According to PET-OMat-S (machine-learned potential), Hf$_{4}$Ti$_{2}$SiGe$_{3}$ (Amm2) has a shear modulus (Hill average) of 78.15 GPa, a Young's modulus (Hill average) of 196.8 GPa, a highest zone-centre vibration of the computed cell of 368.2 cm⁻¹, an energy of mixing from Hf2TiSi2 and Hf2TiGe2 in the P4/mbm structure of 0.477 meV/atom, a Poisson's ratio (Hill average) of 0.259 and a longitudinal speed of sound in a polycrystal of 4.950 km/s.

At the SevenNet-l3i5 (machine-learned potential) level, MgSn$_{4}$Se$_{5}$ (C2/m) shows a shear modulus (Hill average) of 21.73 GPa, a Young's modulus (Hill average) of 56.43 GPa, a highest zone-centre vibration of the computed cell of 188.2 cm⁻¹, a Poisson's ratio (Hill average) of 0.298, a longitudinal speed of sound in a polycrystal of 3.685 km/s and a transverse speed of sound in a polycrystal of 1.976 km/s.

According to MACE-MPA-0 (machine-learned potential), HfTaCrN$_{3}$ (C2/m) has a shear modulus (Hill average) of 78.80 GPa, a Young's modulus (Hill average) of 210.0 GPa, a highest zone-centre vibration of the computed cell of 563.2 cm⁻¹, a Poisson's ratio (Hill average) of 0.332, a longitudinal speed of sound in a polycrystal of 5.099 km/s and a transverse speed of sound in a polycrystal of 2.556 km/s.

At the SevenNet-0 (machine-learned potential) level, Ca$_{10}$N$_{4}$SeS$_{3}$ (P1) shows a shear modulus (Hill average) of 29.00 GPa, a Young's modulus (Hill average) of 74.67 GPa, a highest zone-centre vibration of the computed cell of 448.1 cm⁻¹, an energy of mixing from Ca5N2Se2 and Ca5N2S2 in the C2/m structure of 1.218 meV/atom, a Poisson's ratio (Hill average) of 0.287 and a longitudinal speed of sound in a polycrystal of 5.977 km/s.

According to PET-MAD-S 1.6 (machine-learned potential), Au$_{2}$Cu$_{4}$MgZn (C222) has a shear modulus (Hill average) of 40.70 GPa, a Young's modulus (Hill average) of 109.4 GPa, a highest zone-centre vibration of the computed cell of 295.6 cm⁻¹, an energy of mixing from AuCu2Zn and AuCu2Mg in the I-4m2 structure of 3.088 meV/atom, a Poisson's ratio (Hill average) of 0.344 and a longitudinal speed of sound in a polycrystal of 3.950 km/s.

At the PET-OMat-S+D3(BJ) (machine-learned potential) level, Sb2SSeTe (#6) shows a shear modulus (Hill average) of 17.00 GPa, a Young's modulus (Hill average) of 42.93 GPa and a Poisson's ratio (Hill average) of 0.263.

According to SevenNet-0 (machine-learned potential), Mg4Pt2GaGe (P-6m2) has a shear modulus (Hill average) of 25.80 GPa, a Young's modulus (Hill average) of 70.78 GPa, an elastic constant C11 of 138.0 GPa, an elastic constant C12 of 101.5 GPa, an elastic constant C13 of 54.22 GPa and an elastic constant C33 of 139.1 GPa.

At the EAM (force field) level, Co3Pd2 (P-6m2) shows a shear modulus (Hill average) of 58.11 GPa, a Young's modulus (Hill average) of 157.6 GPa, an elastic constant C11 of 270.9 GPa, an elastic constant C12 of 160.8 GPa, an elastic constant C13 of 123.7 GPa and an elastic constant C33 of 284.5 GPa.

At the DFT-PBEsol level, Ba2UNiO6 (Fm-3m) shows a shear modulus (Hill average) of 56.16 GPa, a Young's modulus (Hill average) of 147.2 GPa, an elastic constant C11 of 202.7 GPa, an elastic constant C12 of 92.48 GPa, an elastic constant C44 of 56.87 GPa and a largest spin moment on one atom of 1.460 μB.

At the PET-OMat-S (machine-learned potential) level, MnCuPt$_{8}$Pd$_{6}$ (Cmmm) shows a shear modulus (Hill average) of 57.65 GPa, a Young's modulus (Hill average) of 156.7 GPa, a highest zone-centre vibration of the computed cell of 218.3 cm⁻¹, an energy of mixing from MnPt4Pd3 and CuPt4Pd3 in the I4/mmm structure of 0.753 meV/atom, a Poisson's ratio (Hill average) of 0.359 and a longitudinal speed of sound in a polycrystal of 4.055 km/s.

According to PET-OMAD-S (machine-learned potential), VRh$_{8}$ (I4/mmm) has a shear modulus (Hill average) of 165.4 GPa, a Young's modulus (Hill average) of 412.8 GPa, an elastic constant C11 of 511.7 GPa, an elastic constant C12 of 112.3 GPa, an elastic constant C13 of 193.9 GPa and an elastic constant C33 of 431.1 GPa.

At the rev-vdW-DF2 level, Sb$_{2}$Se$_{2}$S (C2/m) shows a shear modulus (Hill average) of 23.92 GPa, a Young's modulus (Hill average) of 59.38 GPa and a Poisson's ratio (Hill average) of 0.241.

At the PET-OMAD-S (machine-learned potential) level, Ba$_{3}$Zn$_{2}$Sn$_{2}$Pb$_{2}$ (Cm) shows a shear modulus (Hill average) of 20.30 GPa, a Young's modulus (Hill average) of 50.16 GPa, a highest zone-centre vibration of the computed cell of 190.8 cm⁻¹, an energy of mixing from Ba3Zn2Sn4 and Ba3Zn2Pb4 in the C2/m structure of 8.678 meV/atom, a Poisson's ratio (Hill average) of 0.235 and a longitudinal speed of sound in a polycrystal of 2.947 km/s.

According to MACE-MPA-0+D3(BJ) (machine-learned potential), As$_{3}$Se$_{2}$SCl$_{3}$ (R3) has a shear modulus (Hill average) of 6.91 GPa, a Young's modulus (Hill average) of 18.52 GPa, a highest zone-centre vibration of the computed cell of 288.9 cm⁻¹, an energy of mixing from AsSeCl and AsSCl in the P3m1 structure of -2.054 meV/atom and a Poisson's ratio (Hill average) of 0.340.

At the MACE-MPA-0 (machine-learned potential) level, BeSb$_{2}$ (C2/c) shows a shear modulus (Hill average) of 22.77 GPa, a Young's modulus (Hill average) of 60.27 GPa and a Poisson's ratio (Hill average) of 0.324.

According to MACE-MPA-0 (machine-learned potential), Ta$_{3}$V$_{3}$CrGa (R3) has a shear modulus (Hill average) of 60.65 GPa, a Young's modulus (Hill average) of 160.5 GPa, a highest zone-centre vibration of the computed cell of 162.7 cm⁻¹, an energy of mixing from V6CrGa and Ta6CrGa in the Pm-3 structure of 4.412 meV/atom, a Poisson's ratio (Hill average) of 0.323 and a longitudinal speed of sound in a polycrystal of 4.551 km/s.

At the SevenNet-l3i5 (machine-learned potential) level, Ge$_{2}$Si$_{2}$C (Imm2) (remark: doubtful: it relaxed to a cell whose proportions differ from the given one's by over 8%) shows a shear modulus (Hill average) of 38.18 GPa, a Young's modulus (Hill average) of 101.7 GPa, a Poisson's ratio (Hill average) of 0.332, a Vickers hardness (empirical estimate) of 5.766 GPa, a longitudinal speed of sound in a polycrystal of 6.098 km/s and a transverse speed of sound in a polycrystal of 3.060 km/s.

According to Stillinger-Weber (force field), Cd4SeS3 (Amm2) has a shear modulus (Hill average) of 38.65 GPa, a Young's modulus (Hill average) of 95.21 GPa, a Poisson's ratio (Hill average) of 0.232, a longitudinal speed of sound in a polycrystal of 4.667 km/s, a transverse speed of sound in a polycrystal of 2.758 km/s and an elastic Debye temperature of 309.0 K.

According to PET-OMat-S (machine-learned potential), Sn$_{5}$BiSb$_{4}$ (I4/mmm) has a shear modulus (Hill average) of 20.82 GPa, a Young's modulus (Hill average) of 54.90 GPa, an elastic constant C11 of 79.19 GPa, an elastic constant C12 of 56.56 GPa, an elastic constant C13 of 15.80 GPa and an elastic constant C33 of 119.1 GPa.

According to PET-OMat-S (machine-learned potential), Co2Pt2PdNi (P4mm) has a shear modulus (Hill average) of 88.45 GPa, a Young's modulus (Hill average) of 225.5 GPa, an elastic constant C11 of 328.1 GPa, an elastic constant C12 of 66.93 GPa, an elastic constant C13 of 122.1 GPa and an elastic constant C33 of 228.5 GPa.

According to MACE-MPA-0 (machine-learned potential), CrFePd$_{2}$Pt$_{4}$ (P4/mmm) has a shear modulus (Hill average) of 92.36 GPa, a Young's modulus (Hill average) of 242.4 GPa, an elastic constant C11 of 357.2 GPa, an elastic constant C12 of 123.1 GPa, an elastic constant C13 of 169.4 GPa and an elastic constant C33 of 301.6 GPa.

According to MACE-MPA-0 (machine-learned potential), TaNbCN (P3m1) has a shear modulus (Hill average) of 107.2 GPa, a Young's modulus (Hill average) of 286.1 GPa, an elastic constant C11 of 481.1 GPa, an elastic constant C12 of 205.7 GPa, an elastic constant C13 of 162.1 GPa and an elastic constant C33 of 571.7 GPa.

According to MACE-MPA-0 (machine-learned potential), LaNi2SbC (Cmcm) has a shear modulus (Hill average) of 44.40 GPa, a Young's modulus (Hill average) of 115.6 GPa, a highest zone-centre vibration of the computed cell of 744.7 cm⁻¹, a Poisson's ratio (Hill average) of 0.301, a longitudinal speed of sound in a polycrystal of 4.542 km/s and a transverse speed of sound in a polycrystal of 2.422 km/s.

At the MACE-MPA-0+D3(BJ) (machine-learned potential) level, CdIn$_{2}$GeN$_{4}$ (I-42m) shows a shear modulus (Hill average) of 46.78 GPa, a Young's modulus (Hill average) of 125.3 GPa, an elastic constant C11 of 193.8 GPa, an elastic constant C12 of 121.9 GPa, an elastic constant C13 of 114.8 GPa and an elastic constant C33 of 127.8 GPa.